Computed values

SiHI2 on Mo3Si(110) with Si termination and an Cl precoverage of 8.9 per nm², lateral cell area: 1.35 nm²; optB88-vdW//rev-vdW-DF2 (remark: the same calculation in rev-vdW-DF2 missed its lab check on clean surfaces; the surface itself rearranges); formation energy E_f with respect to gaseous HI, SiH4 and H2 -0.87 eV
interstitial O at the interface between SiO2 and Si0.75Ge0.25(001) strained to the Si lattice, 0.8 Å into the Si0.75Ge0.25 from interface 2, bonded to 2 Si at charge 0, bonded to 2 Si at charge -2, Fermi level at the VBM of Si0.75Ge0.25, against O2 molecules; DFT-HSE06 (remark: one site in one model; not checked against measurements); defect formation energy in charge state 0 -4.04 eV
Rh(100) with adsorbed CHCCHCHCHCC; rev-vdW-DF2 (remark: this method missed its lab check); formation energy relative to CH4(g) and H2(g) 5.94 eV
substitutional N on an O site near the amorphous HfO2/amorphous InGaZn4O7 interface, 4.0 Å into the amorphous InGaZn4O7 from interface 2, at a site bonded to 1 Ga + 2 Zn, Fermi level at the VBM of amorphous InGaZn4O7, against N2 molecules and O2 molecules; DFT-HSE06 (remark: one site in one model; not checked against measurements); defect formation energy in charge state +3 -0.46 eV; defect formation energy in charge state +1 2.69 eV; defect formation energy in charge state 0 4.55 eV
near-interface interstitial H atom in the Si3N4-on-GaN(1-100) stack, 2.2 Å into the GaN from interface 2, bonded to 1 N at charge +1, bonded to 3 Ga at charge -1, Fermi level at the VBM of GaN, against H2 molecules; DFT-r2SCAN (remark: one site in one model; its rebonding leaves an atom further out short of a bond; the defect moves or rebonds away from this site; the H stays a proton, with its electrons on the stack's own atoms; not checked against measurements); defect formation energy in charge state 0 1.99 eV
oxygen vacancy close to the interface between amorphous Al2O3 and (-201) β-Ga2O3, 1.4 Å into the amorphous Al2O3 from interface 1, at a site bonded to 3 Al, Fermi level at the VBM of β-Ga2O3, against O2 molecules; DFT-r2SCAN (remark: one site in one model; not checked against measurements); defect formation energy in charge state +1 4.51 eV; defect formation energy in charge state 0 7.20 eV
atomic N on Al–Co-terminated CoAl(110) in the presence of 6.6 adsorbed AlCl per nm², lateral cell area: 0.91 nm²; r2SCAN+rVV10//rev-vdW-DF2 (remark: the same calculation in rev-vdW-DF2 missed its lab check on clean surfaces; the slab's lower magnetic state isn't used); formation energy relative to NH3(g) and H2(g) 0.58 eV; shift in adsorption energy vs. the clean surface (positive if weaker) 0.56 eV
TaBr on Si-precovered (15.7 nm⁻²), Si-terminated TaSi2(10-12), lateral cell area: 1.53 nm²; RPBE//rev-vdW-DF2 (remark: the same calculation in rev-vdW-DF2 missed its lab check on clean surfaces; the layer has a lower arrangement that the search missed; the layer is metastable); E_f [reference phases: Ta(s), HBr(g), H2(g)] -2.04 eV